First-principles data

| Crystal | Symmetry | System | Theory | Remark | Result |
|---|---|---|---|---|---|
| Ge$_2$O$_6$TaTi | P4/mmm, no. 123 | on the lattice of AlGe2TaO6 | DFT (PBEsol) | - | average nearest-neighbour interatomic distance 2.022 Å; avg. NN distance at the Ti site (6 neighbors) 1.912 Å |
| S$_3$Se$_3$Te$_2$V$_4$ | - | isolated sheet | PBE+D3(BJ) | - | average nearest-neighbour interatomic distance 2.430 Å; out-of-plane distance between the outermost atoms 9.581 Å; lattice parameter a 3.306 Å; unit-cell parameter b 5.741 Å; avg. NN distance at the V site (6 neighbors) 2.483 Å |
| BaMnSb2 | I4/mmm | +3.6% shear strain between [110] and [001] | DFT (PBE) | not the ground state | average nearest-neighbour interatomic distance 3.049 Å; minimum first-shell coordination distance d$_{min}$ of Sb 2.731 Å; d$_{max}$ from Sb to its first coordination shell 3.174 Å |
| LaBiS3 | P3m1 | on the lattice of LaYS3 | DFT (PBE) | - | average nearest-neighbour interatomic distance 2.806 Å; avg. NN distance at the Bi site (4 neighbors) 2.734 Å |
| Pd3Nb2Se8 | Pbam | -3.6% biaxial strain in the (010) plane, other dimensions held | DFT (PBE) | - | average nearest-neighbour interatomic distance 2.488 Å; minimum first-shell coordination distance d$_{min}$ of Se 2.453 Å; d$_{max}$ from Se to its first coordination shell 2.623 Å |
| chalcopyrite Sb$_2$SnZn | - | +2.4% biaxial strain in the (001) plane, other dimensions held | DFT (PBEsol) | - | average nearest-neighbour interatomic distance 2.721 Å; minimum first-shell coordination distance d$_{min}$ of Sb 2.673 Å; d$_{max}$ from Sb to its first coordination shell 2.866 Å |
| As$_4$In$_5$P | R3m, no. 160 | +3.38% shear strain between [11-20] and [1-100] | DFT (PBEsol) | - | average nearest-neighbour interatomic distance 2.600 Å; minimum first-shell coordination distance d$_{min}$ of As 2.616 Å; d$_{max}$ from As to its first coordination shell 2.639 Å |
| cubic perovskite CaF$_3$Tl | - | on the lattice of CsCaF3 | r2SCAN meta-GGA | - | average nearest-neighbour interatomic distance 2.450 Å; avg. NN distance at the Tl site (12 neighbors) 3.200 Å |
| HfS$_6$TaV | P3m1, no. 156 | +2% uniaxial strain along [1-100], other dimensions held | PBE+D3(BJ) | - | average nearest-neighbour interatomic distance 2.456 Å; minimum first-shell coordination distance d$_{min}$ of V 2.388 Å; d$_{max}$ from V to its first coordination shell 2.412 Å |
| HfZr2N3 | I4/mmm | on the lattice of HfTi2N3 | DFT (PBE) | - | average nearest-neighbour interatomic distance 2.176 Å; avg. NN distance at the Zr site (6 neighbors) 2.194 Å |
| O$_3$SiZn | Ibam, no. 72 | +1.5% uniaxial strain along [100], other dimensions held | DFT (PBEsol) | - | average nearest-neighbour interatomic distance 1.695 Å; minimum first-shell coordination distance d$_{min}$ of Si 1.631 Å; d$_{max}$ from Si to its first coordination shell 1.636 Å |
| Heusler Co$_2$MnSi | Fm$\bar{3}$m, no. 225 | on the lattice of MnCo2Ge | DFT (PBEsol) | - | average nearest-neighbour interatomic distance 2.454 Å; avg. NN distance at the Si site (8 neighbors) 2.454 Å |